r2SCAN+rVV10 run on cubic OsSi (100)/CaFe2O4-type SrY2O4 (001) finished: work of separation W_sep = 1.67 J m⁻², shortest interfacial contact distance = 1.68 Å, dipole potential step across the interface = 1.40 eV
r2SCAN+rVV10 run on rhombohedral Fe2O3 (0001)/rhombohedral Ga2O3 (0001) finished: work of separation W_sep = 2.90 J m⁻², shortest interfacial contact distance = 2.10 Å, dipole potential step across the interface = -1.21 eV
r2SCAN+rVV10 run on cubic AlP (110)/cubic SrTiO3 (110) finished: work of separation W_sep = 1.73 J m⁻², shortest interfacial contact distance = 1.83 Å, dipole potential step across the interface = 2.09 eV
r2SCAN+rVV10 run on tetragonal InGaSb2 (100) [zincblende (110)]/cubic InSb (110) finished: work of separation W_sep = 1.16 J m⁻², shortest interfacial contact distance = 2.67 Å, dipole potential step across the interface = 0.111 eV